Q: What does r2SCAN with semicore states give for an O atom (bonded to 2 Ga and 1 Zn at 1.84 to 1.93 Å) in amorphous In-Ga-Zn oxide (In:Ga:Zn = 1:2:1) (defect-free, quenched sample 5) (remark: such values missed their lab check; a learned potential made the glass)?
A: The quadrupole coupling C_Q of ¹⁷O is 6.21 MHz.

Q: What does r²SCAN give for a copper-for-yttrium substitution in cubic Y2O3 (on Y bonded to 6 O at 2.28 Å on average, magnetization 1 μB per cell at charge +1 and 2 μB per cell at charge 0, not the lowest-energy form at charge 0) (remark: this method missed its lab check)?
A: The transition level above valence band (+1/0) is 0.32 eV and the transition level below conduction band (+1/0) is 4.35 eV.